Sc₄TeSe₃ (Pmmm) by DFT (r2SCAN) -> G 41 GPa, E-modulus 105 GPa
GdHg (Pm-3m) by DFT (r2SCAN) -> G 25 GPa, E-modulus 67 GPa
Sc4C2Se (R-3m) by DFT (r2SCAN) -> G 61 GPa, E-modulus 150 GPa
Fe₂NiPt₄Cu (P4mm) by DFT (r2SCAN) -> G 85 GPa, E-modulus 227 GPa
AgSeCN (R3m) by DFT (r2SCAN) -> G 5 GPa, E-modulus 14 GPa
ScAuIn (P-62m) by DFT (r2SCAN) -> G 55 GPa, E-modulus 140 GPa
Zr4VNi4P4 (I4/m) by DFT (r2SCAN) -> G 101 GPa, E-modulus 258 GPa
ScAuSi (P-6m2) by DFT (r2SCAN) -> G 74 GPa, E-modulus 185 GPa